Calculated properties

When Sc2NbAs3 (I4/mmm) is calculated with DFT-PBEsol, the atomic volume is 19 Å^3/atom.
When Au2AlGaSe4 (I-4) is calculated with DFT-r2SCAN (remark: doubtful: the gap is so narrow that the bands may be crossed or inverted), the calculated lowest direct band-gap energy E_dir is 0.132 eV.
We ran DFT-HSE06 on MnRuBr6 (C2/m) (keeping the CuRuBr6 lattice) and found that its highest spin magnetic moment among all atomic sites is 4.527 μ_B.
When Cs4Li2PBi (Amm2) is calculated with DFT (LDA), the calculated lowest direct band-gap energy E_dir is 0.821 eV.
We ran DFT-PBEsol on MgPb3S4 (C2/m) (-1% isotropic strain within the (001) plane) and found that its calculated lowest direct band-gap energy E_dir is 1.102 eV.
When Li2KICl2 (I-42m) (on the lattice of Li2TlICl2) is calculated with rMS-RPBEl (remark: doubtful), the hole effective mass mh* harmonically averaged over directions is 2.527 mₑ.
When UFeSn (P-62m) is calculated with DFT (LDA) (remark: doubtful), the magnetic moment per atom is 0.4 μB per atom.
We ran OFR2 on Ir2Ga5 (C2/c) (remark: doubtful: it includes the strain energy of another functional's geometry) and found that its formation energy is -0.4 eV per atom.
When Zr2IrNiGe4 (Pm) (under uniaxial strain of +3% in the [001] direction) is calculated with DFT-PBEsol, the near-Fermi-level density of states (DOS, window half-width ≈ 0.2 eV) is 0.366 states/eV per atom, the energy difference ΔE with respect to the unstrained lattice is 5.456 meV/atom and the σ_uniaxial (tensile > 0) is 3.274 GPa.
We ran HISS on Pd2NiSn4 (R-3m) (uniaxial [1-100] strain of +4.5%, laterally clamped) and found that its calculated energy gap is 0.0 eV.
We ran CHGNet 0.3.0 (machine-learned potential) on VRh3 (Pm-3m) (+2.4% biaxial strain in the (111) plane) and found that its energy difference ΔE with respect to the unstrained lattice is 13.73 meV/atom and its mean in-plane normal stress in the tension-positive convention is 6.096 GPa.
We ran DFT-PBEsol on Au5Al2 (C2/c) (keeping the Cd5Al2 lattice) and found that its calculated energy gap is 0.0 eV. Measurements on unstrained Au5Al2 (orthorhombic) find a band gap of 0 eV (metallic, no gap).
We ran DFT-r2SCAN on LaZn3Al (I4mm) (under uniaxial strain of +1.6% in the [110] direction) and found that its atomic volume is 20 Å^3/atom.
When Pb3MnBi2O9 (P-3m1) is calculated with DFT-r2SCAN, the formation energy is -1.2 eV per atom.
When CoPtCuAl3 (Pmm2) is calculated with WC, the magnetic moment per atom is 0.2 μB per atom.
We ran DFT (LDA) on Sn3Te4 (R-3m) (-0.75% isotropic strain within the (0001) plane) and found that its near-Fermi-level density of states (DOS, window half-width ≈ 0.2 eV) is 0.281 states/eV per atom, its energy difference ΔE with respect to the unstrained lattice is 0.789 meV/atom and its mean in-plane normal stress in the tension-positive convention is -0.581 GPa.
When Pb4MgS5 (I4) is calculated with PET-OMAD-S (machine-learned potential), the VRH shear modulus G is 24.84 GPa, the Young's modulus (Voigt–Reuss–Hill average) is 63.91 GPa, the stiffness matrix element C11 is 111.5 GPa, the stiffness matrix element C12 is 29.61 GPa, the stiffness matrix element C13 is 14.96 GPa and the stiffness matrix element C33 is 108.3 GPa.
When TcPdO4 (P21/c) (+3% isotropic strain within the (001) plane) is calculated with TASK, the near-Fermi-level density of states (DOS, window half-width ≈ 0.4 eV) is 0.515 states/eV per atom.
When Cs2Pb2STe2 (C2/m) is calculated with SCAN (remark: doubtful: it includes the strain energy of another functional's geometry), the formation energy is -0.8 eV per atom.
When CsScMnCl6 (P312) is calculated with HSE06+BSE, the binding energy Eb of the lowest-energy direct exciton is 1.688 eV, the lowest bright exciton energy is 3.346 eV and the refractive index at 589 nm including excitonic effects is 1.731.
When LaIr2SnSi (I4mm) (on the lattice of LaIr2GeSi) is calculated with LAK, the calculated energy gap is 0.0 eV.
We ran BLYP on YAg2Si2 (I4/mmm) and found that its atomic volume is 20 Å^3/atom.
When RhCo2Pt2 (C2/m) is calculated with MACE-MPA-0 (machine-learned potential), the lowest zone-centre optic mode frequency (negative when imaginary) is 118.9 cm⁻¹.
When rock salt YN (Fm-3m) (under uniaxial strain of +0.75% in the [001] direction) is calculated with DFT-HSE06, the calculated energy gap is 1.1 eV. Measurements on unstrained YN (Fm-3m) find a band gap of 1.5 eV.
When orthorhombic CaTiO3 is calculated with DFT-PBEsol, the θD from the mean sound velocity is 764.2 K. In experiments on it, the Debye temperature is 750 K (calorimetric, from low-temperature heat capacity).
We ran GW (G0W0@r2SCAN) on In2Ga4SeS5 (Cm) (+5.4% shear strain between [010] and [100]) and found that its calculated lowest direct band-gap energy E_dir is 2.247 eV.
When Hf2SnS4Se2 (P3m1) is calculated with HSE06+D3, the lattice parameter a is 3.674 Å, the lattice parameter c is 18.48 Å, the density ρ is 5.856 g/cm^3, the average nearest-neighbour interatomic distance is 2.572 Å, the minimum distance from S to its nearest neighbors is 2.532 Å and the largest S–ligand distance in the first coordination shell is 2.568 Å.
When KSbI4 (C2/m) (+1.5% isotropic strain within the (100) plane) is calculated with r2SCAN+D3(BJ), the energy difference ΔE with respect to the unstrained lattice is 1.254 meV/atom and the mean in-plane normal stress in the tension-positive convention is 0.319 GPa.
We ran DFT-r2SCAN on Ba4Mg4AsP3O2 (Amm2) (-3% biaxial strain in the (010) plane) and found that its mean in-plane normal stress in the tension-positive convention is -4.526 GPa.
We ran DFT-PBEsol on ZrMn6GaPb5 (P-6m2) (remark: not the ground state) and found that its bulk modulus is 109 GPa.
We ran r2SCAN+D3(BJ) on Hf3TiSe8 (R-3m) and found that its atomic volume is 25 Å^3/atom.
When Al2SSe2 (I41md) (under uniaxial strain of -1.2% in the [110] direction) is calculated with DFT-PBEsol, the average electron effective mass is 0.38 mₑ.